DFT results

CoSrAsO6 [P312], (11-20) face, film thickness 9.7 Å
functional: DFT (PBEsol)
E_vac − E_VBM: 6.70 eV

Hf2CoSn intermetallic [P21/m], (100) face, film thickness 5.4 Å
functional: DFT (PBEsol)
γ_surf: 1.46 J/m^2